Simulation summary

## rocksalt LiH, palladium substitutional on lithium (Pd_Li), 1 in 27
PBEsol results
remark: doubtful
average of the 6 shortest interatomic distances from the doping site: 1.933 Å

## AgCrSe2 (R3m), chlorine substitutional on selenium (Cl_Se) (6-fold site), 1 in 14
PBE results
average of the 6 shortest interatomic distances from the doping site: 2.985 Å
relative change in mean atomic volume: 1.262 %